According to PBEsol on rescaled r2SCAN geometries, O_i in orthorhombic IrSi (iridium monosilicide) [Pnma] (lowest-energy site, O referenced to gas-phase O2) (remark: not checked against measurements) has a dissolution energy neglecting zero-point vibrations of 0.10 eV and an energy of dissolution (r2SCAN ZPVE included) of 0.16 eV.
According to r2SCAN on r2SCAN+rVV10 geometries, one N2 molecule in amorphous Si3N4 (at one cell's lowest site, centred 2.16 Å from the nearest atom of the undisturbed glass, closest contact N to N 2.33 Å) (remark: not checked against measurements; a learned potential made the glass; for the intact gas, which may also react with the glass) has an E(host + dissolved gas) − E(host) − E(free gas) of 2.80 eV.
At the r2SCAN on r2SCAN+rVV10 geometries level, one Kr atom in amorphous phase of Al2O3 (lowest-energy site in one cell, centered 2.33 Å from the nearest atom of the pristine glass, shortest contact Kr–Al 2.75 Å) (remark: not checked against measurements; a learned potential made the glass) shows an E(host + dissolved gas) − E(host) − E(free gas) of 1.63 eV.
At the r2SCAN+rVV10 on rescaled r2SCAN geometries level, Cl trapped at a vacancy of Au in cubic AuAl2 (purple gold) [Fm-3m] (Cl coordination: 8 Al, incl. E_f(V_Au) vs. elemental Au, Cl source: Cl2 gas) (remark: not checked against measurements; it has a very soft mode at the vacancy, so its vibrations are rough) shows an energy of dissolution (r2SCAN ZPVE included) of 2.30 eV.
At the RPBE on rescaled r2SCAN geometries level, interstitial P in Al3Sc [Pm-3m] (most stable site, P next to 5 Al and 4 Sc, host Al displaced off the lattice sites, P taken from PH3 with release of H2) (remark: not checked against measurements) shows a dissolution energy neglecting zero-point vibrations of 1.96 eV and an energy of dissolution (r2SCAN ZPVE included) of 1.78 eV.
At the r2SCAN+rVV10 level, one Ne atom in amorphous Si42C10O64 cell representing H-free SiOC with 9 at.% C (lowest-energy site in one cell, centered 3.09 Å from the nearest atom of the pristine glass, shortest contact Ne–O 3.10 Å) (remark: not checked against measurements; the glass is a bond-switching model) shows an E(host + dissolved gas) − E(host) − E(free gas) of -0.16 eV and a zero-point correction to the dissolution energy of 0.01 eV.
At the r2SCAN on r2SCAN+rVV10 geometries level, one Xe atom in OSG network (SiCOH) of composition Si22C22O33H66 with as many CH3 groups as silicon atoms (lowest-energy site in one cell, centered 1.34 Å from the nearest atom of the pristine glass, shortest contact Xe–H 3.19 Å) (remark: not checked against measurements; the glass is a bond-switching model) shows an E(host + dissolved gas) − E(host) − E(free gas) of 0.15 eV.
According to PBEsol on r2SCAN geometries, interstitial Ru in TiSi2 [Fddd] (remark: not checked against measurements) has an impurity formation energy of Ru with μ_Ru = E_bulk(Ru) of 2.65 eV.
According to RPBE on rescaled r2SCAN geometries, O_i in hexagonal Hf (hafnium metal) [P63/mmc] (energetically preferred site, O with 6 neighboring Hf, referenced to O2 gas) (remark: the same calculation in r2SCAN missed its lab check on heats of solution) has a dissolution energy neglecting zero-point vibrations of -4.99 eV and an energy of dissolution (r2SCAN ZPVE included) of -4.96 eV.
According to r²SCAN, La_i in amorphous Si2N2O (charge state q = +3, electron chemical potential at midgap, average over the cells' most stable sites) (remark: not checked against measurements; a learned potential made the glass; the guest binds to a flaw of the glass in some cells) has a solution energy with bulk lanthanum as the reference state of -0.32 eV and a solution energy relative to an isolated La atom of -4.25 eV.
At the r²SCAN level, O trapped at a vacancy of Ni in orthorhombic Ni2Si (dinickel silicide) [Pnma] (energetically preferred Ni site, O adjacent to 2 Si and 2 Ni, includes forming the vacancy, oxygen uptake from H2O giving off H2, removed atom going to pure nickel) (remark: not checked against measurements) shows a dissolution energy neglecting zero-point vibrations of 2.62 eV and a heat of solution with zero-point correction of 2.39 eV.
At the r2SCAN+rVV10 on rescaled r2SCAN geometries level, O trapped at a vacancy of Ti in hexagonal Ti5Si3 (pentatitanium trisilicide) [P63/mcm] (the lowest of the inequivalent Ti sites, O next to 5 Ti, including the vacancy's formation, O taken from H2O with release of H2, removed Ti referred to the pure element) (remark: not checked against measurements; a site further from the vacancy may bind it more) shows a dissolution energy neglecting zero-point vibrations of 0.22 eV and an energy of dissolution (r2SCAN ZPVE included) of -0.01 eV.
According to DD-PBE0 on r2SCAN geometries, Cu_i in amorphous La2Si2O7 (charge state q = -1, electron chemical potential at midgap, average over the cells' most stable sites) (remark: not checked against measurements; a learned potential made the glass) has a solution energy relative to an isolated Cu atom of 0.40 eV.
According to RPBE on rescaled r2SCAN geometries, interstitial N in Pd2Si [P-62m] (most stable site, N next to 2 Si, N taken from NH3 with release of H2) (remark: not checked against measurements) has a dissolution energy neglecting zero-point vibrations of 3.05 eV and an energy of dissolution (r2SCAN ZPVE included) of 2.61 eV.
At the RPBE on r2SCAN geometries level, Zn_Ta in hexagonal TaSi2 (tantalum disilicide) [P6222] (rich limits from the elemental reference phases or the onset of spontaneous vacancy formation, neglecting secondary compound phases) (remark: not checked against measurements) shows a defect formation energy of dissolved Zn, Ta-rich chemical potentials, bulk Zn reference of 3.51 eV and a defect formation energy of dissolved Zn, Si-rich chemical potentials, bulk Zn reference of 2.17 eV.
According to rev-vdW-DF2 on r2SCAN+rVV10 geometries, one Ne atom in a-SiN:H with 20 at.% H (Si44N62H26 model) (lowest-energy site in one cell, centered 2.12 Å from the nearest atom of the pristine glass, shortest contact Ne–H 2.16 Å) (remark: not checked against measurements; the glass is a bond-switching model) has an E(host + dissolved gas) − E(host) − E(free gas) of 0.11 eV.
According to DD-PBE0 on r2SCAN geometries, In_i in amorphous Al2O3 (charge state q = +3, electron chemical potential at midgap, average over the cells' most stable sites) (remark: not checked against measurements; a learned potential made the glass) has a solution energy relative to an isolated In atom of -1.37 eV.
At the RPBE on r2SCAN geometries level, Rh_i in amorphous Ti42C17N41 (initial guess: largest voids, structure relaxed, mean across sites) (remark: not checked against measurements; a learned potential made the glass) shows a solution energy with bulk rhodium as the reference state of 0.46 eV.
At the r²SCAN level, an extra Ca atom in hydrogenated amorphous carbon (a-C:H) with 36% H (charge +2, Fermi level at mid-gap, mean over cells' lowest sites) (remark: not checked against measurements; the glass is a bond-switching model; the glass settled further in some cells) shows a solution energy with bulk calcium as the reference state of 1.53 eV and a solution energy relative to an isolated Ca atom of -0.58 eV.
According to r²SCAN, Mo_i in amorphous Si4O5N2 (charge state q = +1, electron chemical potential at midgap, average over the cells' most stable sites) (remark: not checked against measurements; a learned potential made the glass) has a solution energy with bulk molybdenum as the reference state of 3.54 eV and a solution energy relative to an isolated Mo atom of -2.07 eV.
At the DD-PBE0 on r2SCAN geometries level, Ru dissolved interstitially in low-k organosilicate glass (SiCOH) with two CH3 groups for every three Si (charge state q = -1, electron chemical potential at midgap, average over the cells' most stable sites) (remark: not checked against measurements; the glass is a bond-switching model) shows a solution energy relative to an isolated Ru atom of 1.79 eV.
According to r2SCAN+rVV10, one NO molecule in borophosphosilicate glass (Si28B6P4O75, B:P:Si = 3:2:14) (at the minimum-energy site of one simulation cell, centre 3 Å from the closest atom of the guest-free glass, closest contact O···O = 2.86 Å) (remark: not checked against measurements; the glass is a bond-switching model; the search can miss sites where the gas takes an electron or reacts) has an E(host + dissolved gas) − E(host) − E(free gas) of -0.42 eV and a zero-point correction to the dissolution energy of 0.04 eV.
According to RPBE on r2SCAN geometries, Ru on Ti's site in TiTaN2 [I41/amd] (an ordered alloy) (remark: not checked against measurements) has a solution energy of Ru relative to bulk Ru and bulk Ti of 4.43 eV.
At the r²SCAN level, B trapped at a vacancy of Al in cubic Ni3Al (trinickel aluminide) [Pm-3m] (8 Ni around B, vacancy creation plus B insertion, α-boron and elemental Al reservoirs) (remark: not checked against measurements; run without spin, though r2SCAN would give the crystal moments) shows a dissolution energy neglecting zero-point vibrations of 2.50 eV.